Crystal, Space group, Case, Method, Remark, Result, lab value
BePbZn6S8, "Cm, no. 8", "v_Zn^× defect (site 2 of 6), pure-element reservoirs, 32-atom supercell", PBEsol, -, ΔEf 3.1 eV, -
Ga3AlAs4, "P-4m2, no. 115", "Se_As defect (next to 2 Al and 2 Ga), 1 of 16 replaced", SOGGA, -, calculated max. energy gap near EF 0.692 eV; calculated ε(lowest unoccupied) − ε(highest occupied) 0.000 eV, "Ga0.75Al0.25As (alloy, F-43m): band gap = 1.81 eV (film, 300 K, direct, reflectivity)"
YMoN3, "P2_1/m, no. 11", "(110) facet, film 11.9 angstroms in thickness", LDA, doubtful: it includes the strain energy of another functional's geometry, surface energy γ 1.2 J m-2, -
MgPtPdAl, F-43m, "(110) surface, 13.1 Å film", PBEsol, -, workfunction 4.5 eV, -
PbSe2, "I4/mcm, no. 140", "Be_Pb defect, 1 of 8 replaced", PBEsol, -, ⟨d⟩ from the doped site to its 8 NNs 2.895 angstrom; change in average atomic volume -2.090 %, -
IrB, "P-6m2, no. 187", -, r²SCAN+SOC, -, D(E) averaged from about 0.4 eV below to about 0.4 eV above EF 0.318 states/eV per atom, -
Sr2P2O7, "C2/m, no. 12", "(110) facet, film 17.0 angstroms in thickness", HSE06, -, calculated lowest direct band-gap energy E_dir 5.641 eV, -
Cs2MnBr6, "Fm-3m, no. 225", -, HSE06, -, electron band mass 0.69 m0, -
MgHf2S4, C2/m, "(001) surface, 11.0 Å film", HSE06, -, workfunction 4.8 eV, -
TiAl3-type VPt3, -, "In_V defect, 1 of 9 replaced", SevenNet-l3i5 (machine-learned potential), -, substitution energy E_sub 0.4 eV, -
Ti2IrAl3, "P6_3/mmc, no. 194", "Co_Ir defect, 1 of 6 replaced", r2SCAN, -, cell parameter a 5.137 angstrom; cell parameter along the c axis 8.075 angstrom; ⟨d⟩ from the doped site to its 6 NNs 2.470 angstrom; change in average atomic volume -0.773 %, -
Sc4RhAg3, "P4/mmm, no. 123", -, OFR2, -, D(E) averaged from about 0.4 eV below to about 0.4 eV above EF 0.806 states/eV per atom, -